{"formula": "glassy SiO2-GeO2-SrO (20 mol% GeO2 and 10 mol% SrO, balance SiO2)", "xc": "r2SCAN+rVV10", "remark": "a learned potential made the glass; this method failed its lab check; its conductivities tend to be low", "κ_AF at 100 K [W/(m K)]": 0.407, "κ_AF at 150 K [W/(m K)]": 0.542, "κ_AF at 200 K [W/(m K)]": 0.632, "κ_AF at 250 K [W/(m K)]": 0.695, "κ_AF at 400 K [W/(m K)]": 0.808, "κ_AF at 500 K [W/(m K)]": 0.850}
{"formula": "glassy C0.66H0.26Si0.08 (ρ = 2.274 g/cm³)", "xc": "r2SCAN+rVV10", "remark": "a learned potential made the glass; this method failed its lab check; its conductivities tend to be low", "κ_AF at 100 K [W/(m K)]": 0.393, "κ_AF at 150 K [W/(m K)]": 0.638, "κ_AF at 200 K [W/(m K)]": 0.848, "κ_AF at 250 K [W/(m K)]": 1.02, "κ_AF at 400 K [W/(m K)]": 1.36, "κ_AF at 500 K [W/(m K)]": 1.50}
{"formula": "glassy Nb0.2857O0.7143", "case": "Cu in an interstitial position, site-averaged", "xc": "HSE06", "remark": "this method failed its lab check; a learned potential made the glass", "(+3/+2) level relative to the valence band maximum [eV]": 0.92, "(+3/+2) level's depth below the conduction band minimum [eV]": 3.39, "(+2/+1) level relative to the valence band maximum [eV]": 2.61, "(+2/+1) level's depth below the conduction band minimum [eV]": 1.70}
{"formula": "glassy W0.25O0.75", "case": "Ti substituting for W, site-averaged", "xc": "HSE06", "remark": "this method missed its lab check; a learned potential made the glass; only 2 of 6 sites gave a value", "ε_vert(-2→-1) − E_VBM [eV]": 0.18, "E_C − E_t, vertical transition -2 → -1 [eV]": 3.54}